First-principles data

formula	case	functional	remark	E_TS − E_IS, with the reactants adsorbed separately as the initial state [eV]
RhCl3* + B* → RhCl2* + BCl* over Rh(111) at an B precoverage of 23.8 per nm²	1.01 nm² cell	optB88-vdW//rev-vdW-DF2	the same calculation in rev-vdW-DF2 missed its lab check on clean surfaces' barriers; the surface itself rearranges; the layer rearranges into a lower form than its reference; an adsorbed state may be short-lived; it may split as it lands; the layer has a lower arrangement that the search missed; the barrier may be too high, as the path starts above the reactants' lowest state	1.41